Simulation summary

When the vacancy-silicon pair (V_C–Si_C) in 4H-silicon carbide (4H polytype, charge +1, spin 1/2, on the quasi-cubic site of C and the quasi-cubic site of C, about C1 symmetry, nucleus: Si with 4 Si at 2.16 to 2.21 Å, part of the defect, 3.5 Å from the atom with the most spin) is calculated with HSE06 (remark: the isotropic part lacks core polarization), the ²⁹Si HFC Axx (principal value of smallest magnitude) is 0.69 MHz, the middle principal silicon-29 HFC value by magnitude is 1.01 MHz and the largest-magnitude principal component of A(²⁹Si) is -12.1 MHz. We ran rev-vdW-DF2 on Cl in place of one Nb atom 1.2 Å below the Si-terminated NbSi2(10-12) surface (Cl relaxes off the site) (remark: this method missed its lab check on pure metals; a host atom moved far off its site; metastable, as the impurity lies lower away from the site) and found that its E_f(Cl_Nb) vs. HCl(g) − 0.5 H2(g) and solid Nb is 1.67 eV and its impurity segregation energy, E(this site) − E(same site type 4.1 Å deep) is -3.70 eV. We ran r²SCAN on L12 lanthanum tristannide (remark: not checked against measurements; the lattice has imaginary phonons at 295 K in one or more functionals) and found that its G/A (ballistic) across (001) is 0.793 ×10¹⁵ S/m², its G/A (ballistic) across (110) is 0.774 ×10¹⁵ S/m², its G/A (ballistic) across (111) is 0.770 ×10¹⁵ S/m² and its ⟨G/A⟩ in the ballistic limit, averaged over all plane normals is 0.785 ×10¹⁵ S/m². When Cu at the Mo(110)/TiN(111) coincidence interface with Ti-terminated TiN (0.98 nm² of interface per solute atom, surface cell ratio 14:13, relative rotation 0.8°, residual TiN strain 0.2% / -2.7%) is calculated with PBEsol (remark: not checked against measurements; an idealized interface, with no sites tried inside the TiN), the lowest segregation energy, referenced to a substitutional site in bulk Mo (negative values favour segregation) is -0.35 eV. We ran PBEsol (partly with r2SCAN force constants) + T-matrix and Boltzmann transport on P on Ge's site in rutile GeO2 in P42/mnm (charge +1, no free-carrier scattering, 1e20 defects/cm³) (remark: the same calculation in r2SCAN missed its lab check on dopants that give free carriers; the defect's scattering is probably a little low) and found that its mean phonon-defect scattering rate τ⁻¹ at a frequency of 1.5 THz is 0.20 ns⁻¹, its mean phonon-defect scattering rate τ⁻¹ at a frequency of 2 THz is 0.63 ns⁻¹, its mean phonon-defect scattering rate τ⁻¹ at a frequency of 3 THz is 3.7 ns⁻¹, its mean phonon-defect scattering rate τ⁻¹ at a frequency of 4 THz is 17 ns⁻¹, its mean phonon-defect scattering rate τ⁻¹ at a frequency of 6 THz is 55 ns⁻¹ and its mean phonon-defect scattering rate τ⁻¹ at a frequency of 8 THz is 63 ns⁻¹. We ran r2SCAN-D4//ωB97X-D3(BJ) on the gas-phase ligand exchange SiH(CH3)3 + AlCl3 → SiHCl(CH3)2 + Al(CH3)Cl2 (remark: not checked against measurements) and found that its enthalpy barrier at 298 K with respect to the free reactants on the singlet potential energy surface is 101.4 kJ/mol. We ran PBEsol on yttrium-doped wurtzite GaN (8.33% of cation sites) (fully relaxed, single Ga44Y4N48 SQS, single domain) (remark: the same calculation in r2SCAN+rVV10 missed its lab check) and found that its d33 is 5.1 pm/V, its d31 is -2.4 pm/V, its d15 is -3.7 pm/V and its d33,f piezo coefficient of a clamped thin film (c-axis direction) is 3.52 pm/V. When a C atom (bonded to 3 H and Ga) of intact adsorbed GaMe3 on bare C54-phase TiSi2(001) (surface coverage 0.64 nm⁻²) is calculated with PBEsol ΔSCF on r2SCAN+rVV10 geometries (remark: its lab check passed, but had no case like this; the thin slab distorts; the surface is metastable, as it has a lower form; at best metastable, as a reacted form is lower), the binding energy Eb of the carbon 1s level with respect to the Fermi energy after calibration to one experimental line is 283.62 eV. We ran r²SCAN on a germanium atom occupying a nitrogen lattice site (Ge_N) in β-silicon nitride in P63/m (3-fold Si-coordinated N site, mean distance 1.73 Å, total magnetic moment 1 μB for q = 0 and 0 μB for q = -1, metastable configuration for q = -1) (remark: one charge is never the lowest (negative U); such barriers missed their lab check, and real ones can be far lower) and found that its classical barrier to electron trapping by the defect in charge state 0, from configuration-coordinate curves is 0.18 eV and its Marcus barrier for electron capture in charge state 0 is 0.18 eV. When gaseous MoMe(CO)2 (name: dicarbonyl(methyl)molybdenum) is calculated with binary-encounter-Bethe (BEB) theory on Hartree-Fock orbitals with an ωB97M-V threshold (remark: not checked against measurements; Hartree-Fock's electronic state may differ from DFT's), the σ_ion (total, electron impact, 50 eV) is 13.4 Å², the σ_ion (total, electron impact, 70 eV) is 14.3 Å², the σ_ion (total, electron impact, 100 eV) is 14.1 Å², the σ_ion (total, electron impact, 200 eV) is 11.5 Å², the σ_ion (total, electron impact, 500 eV) is 6.92 Å² and the σ_ion (total, electron impact, 1000 eV) is 4.24 Å². When a surface Al atom (bonded to 6 Ni and 3 Al, and to O of the adsorbate; 0.2 Å above the adsorbate-free surface's top heavy atom) beside intact adsorbed MoOCl4 on bare, unpassivated (110) NiAl (surface coverage 1.08 nm⁻²) is calculated with PBEsol ΔSCF on r2SCAN+rVV10 geometries (remark: its lab check passed, but had no case like this; may be in another magnetic state; its calibration, in a metal, may not carry over; at best metastable, as a reacted form is lower), the binding energy Eb of the aluminum 2p3/2 level with respect to the Fermi energy after calibration to one experimental line is 72.77 eV. When fluorinated anatase TiO2(001), with 4.7 terminal F per nm² is calculated with HSE06//r2SCAN+rVV10 (remark: the real surface's reconstruction is left out; a thin slab's edges, which may be those of its other face), the VBM vs. vacuum is -9.74 eV and the CBM vs. vacuum is -5.73 eV. When an O atom (bonded to 2 Ga and 1 Zn at 1.83 to 1.86 Å) in reduced-density amorphous InGaZnO4 (ρ = 5.53 g cm⁻³) (pristine, quenched model 8) is calculated with r²SCAN (remark: such values missed their lab check; a learned potential made the glass), the NQCC C_Q for ¹⁷O is 4.85 MHz and the ηQ is 0.19. When the vacancy-tungsten pair (V_Cu–W_Cu) in copper (lowest-energy state along the hop path) is calculated with r²SCAN (remark: a rival form or path lies close; the same calculation in PBEsol missed its lab check), the minimum principal component of the elastic dipole tensor (positive = expansive) is 1.4 eV, the middle principal value of the elastic dipole tensor Pij (positive = expands the crystal) is 1.4 eV and the maximum eigenvalue of the elastic dipole tensor Pij (positive = expansive) is 2.1 eV. When the reaction O-AlMe2* + O3 → O-AlMe(OOOMe)* (oxidant's insertion; following O-H* + AlMe3 → O-AlMe2* + CH4; the grafted Al is bonded to one O and one OH of the surface) on hydroxylated α-Al2O3(0001), with 15.3 bridging OH per nm² (1.37 nm² cell) is calculated with r2SCAN+rVV10 (remark: its electronic state is in doubt), the ΔE_ZPE of the TS with respect to the separated reactants is 0.01 eV. When rutile TiO2 with 4 Ga for Ti and 4 Sb for Ti in 8 formula units (lowest arrangement found, stress-free, space group P-421m, the ideal rutile cell's axes a ≤ b, single domain at 0 K and fixed strain) is calculated with r2SCAN+rVV10 with PBEsol's Born charges and ε∞ (remark: this method missed its lab check; undoped rutile TiO2 comes out much too soft), the average total (electronic + ionic) dielectric constant is 12.1, the zero-frequency relative permittivity along a is 12.9, the b-axis static dielectric constant is 12.9 and the static relative permittivity along the c axis is 10.5. When a freestanding (111)-oriented Hf0.5Zr0.5O2 thin film 5 cation layers thick, cut from the ferroelectric orthorhombic Pca2_1 phase (P ∥ c, alternating Hf/Zr planes, 3 H2O(ads)/45 Å² on each face) is calculated with r2SCAN+rVV10 (remark: not checked against measurements), the deviation of the cation interplanar spacing d_1,2 from its bulk value (planes indexed from the surface with positive polarization charge) is 1.2 %, the deviation of the cation interplanar spacing d_2,3 from its bulk value (planes indexed from the surface with positive polarization charge) is 0.7 %, the deviation of the cation interplanar spacing d_3,4 from its bulk value (planes indexed from the surface with positive polarization charge) is 0.5 % and the deviation of the cation interplanar spacing d_4,5 from its bulk value (planes indexed from the surface with positive polarization charge) is 0.3 %. When the reaction O-H* + Hf(NMe2)4 → O-Hf(NMe2)3* + HNMe2 (Hf(NMe2)4 = tetrakis(dimethylamido)hafnium) at a full inhibitor layer of butanoic acid (bound by nPrCOOH + OH* → C4H7O2* + H2O; 3.4 per nm²), less one molecule per cell, on amorphous SiO2 film surface with an areal OH density of 4.1/nm² (1.45 nm² surface unit cell) is calculated with optB88-vdW//r2SCAN+rVV10 (remark: not checked against measurements; from a constrained structure, not a true saddle; one patch of a glass that a learned potential made; the slab has a lower form; the true top may be higher), the TS energy relative to separated reactants is -1.16 eV and the Ea from the adsorbed state is 0.12 eV. When NH3 adsorbed on Si(111), with one Cl on each top Si atom (coverage 0.87 per nm², intact) is calculated with r2SCAN+rVV10, the Q_Bader(adsorbate), net is 0.01 e and the vacuum level shift ΔE_vac due to adsorption is 0.03 eV. When the aqueous cleavage of the Si-O bond of Si(OH)3-OSi(OH)3 (a cluster model of SiO2) by HF with acetic acid (3 further explicit waters, etchant at 1 mol/L, its parts already together, a second alternative to the lowest path found, associative path) is calculated with PBE0-D3(BJ)/SMD//B3LYP-D4 (remark: this method missed its lab check), the Gibbs free energy barrier at 25 °C (largest rise from the reactants or any preceding minimum) is 54.2 kJ/mol. When an interstitial silver atom (Ag_i) in monoclinic hafnium oxide (charge state +1) is calculated with r²SCAN (remark: such values missed their lab check, which had only other elements; the frozen core may make Hf's shifts 10 to 20% too large), the hafnium 4f initial-state core-level shift (CLS) in binding energy with respect to the pristine crystal, for the one atom with the lower value among 2 inequivalent types 2.6 Å from the center of the defect is 0.29 eV, the initial-state Hf 4f core-level shift (CLS, binding-energy scale) from pristine bulk for one atom in the shell 2.6 Å from the defect center, higher in value of the shell's 2 site classes is 0.39 eV, the initial-state Hf 4f core-level binding energy shift relative to the pristine crystal for an atom 2.8 Å from the defect center is 0.29 eV, the initial-state Hf 4f core-level binding energy shift relative to the pristine crystal for an atom 2.9 Å from the defect center is 0.34 eV, the initial-state Hf 4f core-level binding energy shift relative to the pristine crystal for an atom 3.1 Å from the defect center is 0.23 eV and the initial-state Hf 4f core-level binding energy shift relative to the pristine crystal for an atom 3.2 Å from the defect center is 0.37 eV. We ran r²SCAN on a substitutional Mn impurity in diamond (carbon) (lowest-energy configuration for each charge state) and found that its relaxation volume ΔV_rel of the -1 charge state, Fermi energy at the valence band edge is 9.1 Å^3, its relaxation volume in charge state -1 with the Fermi level at the conduction band minimum is 8.3 Å^3, its slope of defect formation energy vs. (001) biaxial tensile strain, charge state -1, Fermi level at VBM is -457 meV/% and its slope of defect formation energy vs. tensile strain, uniaxial stress along [110], charge -1, Fermi level at the valence band edge is -226 meV/%. We ran transition-state theory on r2SCAN+rVV10 on the reaction Hf(NMe2)4 → Hf(NMe2)3* + NMe2* (Hf(NMe2)4 = tetrakis(dimethylamido)hafnium) at a full inhibitor layer of iodoethane (bound by EtI → C2H4* + I* + ½ H2; 2.5 per nm²) on bare (0001) face of ruthenium (in-plane cell area 1.57 nm², pressure of the gas 10 Pa) (remark: not checked against measurements; from a constrained structure, not a true saddle; the inhibitors move aside, over an unknown barrier; with estimated vibrations) and found that its log10 of the prefactor of the reaction from the adsorbed state in s⁻¹ at 250 °C is 8.6 and its log10 of the rate constant from the adsorbed state in s⁻¹ at 250 °C is -9.1. We ran ωB97M-V//ωB97X-D3(BJ) on the gas-phase dissociation tBuCHO⁺ → (CH3)3CCO⁺ + H (parent molecule: 2,2-dimethylpropanal) (remark: not checked against measurements) and found that its fragmentation energy at 0 K is 0.82 eV. When the etch reaction ZnCl2(s) + HCOOH(g) → ZnCl(HCOO)(g) + HCl(g) of bulk solid phase of ZnCl2 in Pna21 is calculated with HSE06-D3(BJ)//r2SCAN+rVV10 (remark: only r2SCAN+rVV10 has a lab check's verdict), the overall reaction energy, normalized per atom removed is 2.14 eV. We ran r2SCAN+rVV10//rev-vdW-DF2 on Mo(OH)F4(a) → MoF4(a) + OH(a) on the molybdenum (110) surface (remark: this method puts whole depositions too far uphill) and found that its reaction energy for separately adsorbed reactants and products is -0.55 eV. When yttrium-doped wurtzite Al0.75Sc0.25N (8.33% of cation sites) ((0001)-oriented film at -1% biaxial strain, single Al32Sc12Y4N48 special quasirandom structure) is calculated with r²SCAN (remark: not checked against measurements), the a-axis length is 3.254 Å and the c lattice parameter is 5.102 Å. When Mn on Al's site in Al3Sc in Pm-3m (rich limits set by the pure elements or spontaneous vacancies, ignoring other compounds) is calculated with RPBE on r2SCAN geometries (remark: not checked against measurements), the solution energy of Mn under Al-rich conditions, relative to bulk Mn is 0.36 eV and the solution energy of Mn under Sc-rich conditions, relative to bulk Mn is -0.22 eV. We ran PBEsol on r2SCAN+rVV10 geometries on W(Zr) substitutional point defect at the 180° domain wall with (010) wall plane in FE orthorhombic Pca2_1 ZrO2 (Pbca-type wall (tetragonal X2⁻ mode changes sign, polar layers in register), net charge +2, defect at fractional position (0, 0, 0) of the nonpolar parent, wall area 54 Å² per defect) (remark: not checked against measurements; uncorrected for its images' field, which can attract the wall) and found that its defect–wall interaction energy, with attraction counted as positive is -0.010 eV and its absolute domain-to-domain energy difference of the defect is 0.002 eV. When CH2NC(CH3)NCH2 on Ni-terminated δ-Ni2Si(100), axes b < a < c is calculated with rev-vdW-DF2, the adsorbate net charge from Bader charge analysis is -0.90 e, the work function change upon adsorption at one adsorbate per 1.05 nm² is -0.80 eV and the highest harmonic vibrational frequency of the adsorbate is 3052 cm⁻¹. When gaseous thd (name: the neutral radical of the 2,2,6,6-tetramethyl-3,5-heptanedionato ligand) is calculated with PBE0-D3(BJ)//ωB97X-D3(BJ) (remark: not checked against measurements), the vertical IE is 8.86 eV, the adiabatic ionisation potential (AIP) for forming the rearranged cation is 6.10 eV, the vertical electron affinity EA_v is 2.27 eV and the negative-ion vertical detachment energy is 3.07 eV. We ran rev-vdW-DF2 on Al(CH3CH(CH2)CH3)2I → Al(CH3CH(CH2)CH3)2 + I (all species adsorbed, Al3Ta(110), Al termination) (remark: this method puts whole depositions too far uphill) and found that its reaction energy for separately adsorbed reactants and products is 0.07 eV.